Y2ScAs2 (P4/mbm)
functional: r2SCAN
colour parameter L*: 69
CIELAB a*: 2
b* value: 0.00
CIELAB chroma: 2